Computed values

At the optB88-vdW//rev-vdW-DF2 level, the reaction Mo(N(CH3)2)4* → Mo(N(CH3)2)3* + N(CH3)2* on Mo(110) precovered with 3.4 C2H5 per nm² (simulation cell of 1.75 nm² in the surface plane) (remark: the same calculation in rev-vdW-DF2 missed its lab check on clean surfaces' barriers) shows a forward activation barrier from the adsorbed reactant of 0.53 eV, an E_TS relative to the gas-phase reactant of -2.10 eV and a ΔE_TS relative to the clean surface (gas-phase reference for both) of 1.84 eV. According to optB88-vdW//rev-vdW-DF2, SiHCl2(ads) → SiHCl(ads) + Cl(ads) on hexagonal MoSi2(10-11) (Si termination) (remark: the same calculation in rev-vdW-DF2 missed its lab check) has a forward activation barrier from the adsorbed reactant of 0.05 eV. At the rev-vdW-DF2 level, the breakup of surface-bound CHCHCCHCHC into surface-bound CCHCHCCHC and H fragments on (021)-oriented, Si-terminated C49 TiSi2 (crystal axes chosen so that a < c < b) (remark: this method missed its lab check; the surface itself rearranges) shows a forward activation barrier from the adsorbed reactant of 0.89 eV. According to r²SCAN+rVV10//rev-vdW-DF2, *CH2CHCHCH2O → *CH2CHCCH2O + *H over Ru(10-15) (remark: the same calculation in rev-vdW-DF2 missed its lab check) has a forward activation barrier from the adsorbed reactant of 0.50 eV. According to optB88-vdW//rev-vdW-DF2, the bond-breaking step CH3OH* → CH3O* + hydrogen adatom on rhodium (111) with a preadsorbed CH2CHCH2 density of 3.0 nm⁻² (simulation cell of 1.01 nm² in the surface plane) (remark: the same calculation in rev-vdW-DF2 missed its lab check on clean surfaces' barriers) has a forward activation barrier from the adsorbed reactant of 0.69 eV and a transition-state energy relative to the separately adsorbed products of 0.81 eV. At the r²SCAN+rVV10//rev-vdW-DF2 level, breakdown of CCHC(CHC)CHC already adsorbed on nickel (111) into CCHCCHC* and CHC* (remark: the same calculation in rev-vdW-DF2 missed its lab check) shows a forward activation barrier from the adsorbed reactant of 1.18 eV. According to rev-vdW-DF2, the reaction CH3CH(CH2)NC(CH3)NCH(CH3)CH3* → CH3CH(CH3)NC(CH3)NC(CH2)CH3* + H* on Co/Si-terminated CoSi(100) (remark: this method missed its lab check; the barrier may be too low, as DFT didn't follow the whole path) has a forward activation barrier from the adsorbed reactant of 0.79 eV. According to optB88-vdW//rev-vdW-DF2, the SiH_ads → H_ads + Si_ads step on the Si-terminated Mo5Si3(110) surface (remark: the same calculation in rev-vdW-DF2 missed its lab check) has a forward activation barrier from the adsorbed reactant of 0.36 eV. According to r²SCAN+rVV10//rev-vdW-DF2, the reaction CHCCH* → CHCC* + H* on Co/Si-terminated CoSi2(110) (remark: the same calculation in rev-vdW-DF2 missed its lab check) has a forward activation barrier from the adsorbed reactant of 0.75 eV. According to RPBE//rev-vdW-DF2, the reaction iPr-amd* → CH3CH(CH3)NC(CH2)NCH(CH3)CH3* + H* on Ni/Si-terminated NiSi(111) (iPr-amd: N,N'-diisopropylacetamidinate) has a forward activation barrier from the adsorbed reactant of 1.21 eV. At the RPBE//rev-vdW-DF2 level, Ta(CH3)2Cl(a) → Ta(CH3)Cl(a) + CH3(a) at the Si-terminated TaSi2(10-12) surface (remark: the surface itself rearranges) shows a forward activation barrier from the adsorbed reactant of 0.45 eV. At the rev-vdW-DF2 level, the reaction Co(Me-amd)2* → Co(CH3NC(CH3)NCH2)(Me-amd)* + H* on Al/Co-terminated CoAl(110) (Me-amd: N,N'-dimethylacetamidinate) (remark: this method missed its lab check) shows a forward activation barrier from the adsorbed reactant of 0.55 eV and an E_TS relative to the gas-phase reactant of -3.13 eV.